Q: What does r2SCAN+rVV10 with HSE06 band edges give for the hexagonal BN(0001)/InP(111)B interface, fit 2?
A: The valence offset (film less substrate) is -2.15 eV and the conduction offset (film less substrate) is 1.98 eV.

Q: What does r2SCAN+rVV10 with HSE06 band edges give for the Bi2TeO6(110)/BeO(10-10) interface?
A: The valence offset (film less substrate) is 0.962 eV and the conduction offset (film less substrate) is -5.67 eV.

Q: What does r2SCAN+rVV10 with HSE06 band edges give for the HgI2(001)/CsH(100) interface?
A: The valence offset (film less substrate) is -0.241 eV and the conduction offset (film less substrate) is -1.69 eV.

Q: What does r2SCAN+rVV10 with HSE06 band edges give for the BaCu2Se2(001)/BaTe3(101) interface?
A: The valence offset (film less substrate) is 0.0733 eV and the conduction offset (film less substrate) is 0.380 eV.

Task: estimate the r2SCAN+rVV10 with HSE06 band edges result for the tetragonal GeO2(110)/CdZnTe2(100) [zincblende (110)] interface.
Answer: valence offset (film less substrate) -2.73 eV and conduction offset (film less substrate) -0.508 eV

Task: estimate the r2SCAN+rVV10 with HSE06 band edges result for R-3 NaBiO3(0001) on Pmc21 AlInN2(010) [wurtzite (10-10)].
Answer: valence offset (film less substrate) -2.16 eV and conduction offset (film less substrate) -2.04 eV

Q: What does r2SCAN+rVV10 with HSE06 band edges give for the TeO3(01-12)/KI(100) interface?
A: The valence offset (film less substrate) is -1.47 eV and the conduction offset (film less substrate) is -3.03 eV.

Q: What does r2SCAN+rVV10 with HSE06 band edges give for the CdP2(100)/CuInS2(103) interface?
A: The valence offset (film less substrate) is -0.271 eV and the conduction offset (film less substrate) is 0.658 eV.